Computed values

[r²SCAN+rVV10] cubic Sc₃InN(110)/cubic GaP(110) junction (remark: this method failed a lab check: work of separation): work of separation = 1.81 J/m²
[DFT (r2SCAN)] ErGa₃ contact on Si(111): interface energy = 0.75 J/m²
[r²SCAN+rVV10] fcc Pd(100)/Ruddlesden-Popper Ba₂ZrS₄(001) junction (remark: this method failed a lab check: work of separation): work of separation = 1.69 J/m²
[a dielectric-dependent hybrid + SOC] BaₓPb₁₋ₓTiO₃ (x = 0.5)/KNbₓSb₁₋ₓO₃ (x = 0.75) heterostructure on PbSnO₃(001) (remark: this method failed a lab check: barrier for electrons): electron barrier from the first layer into the second = -0.148 eV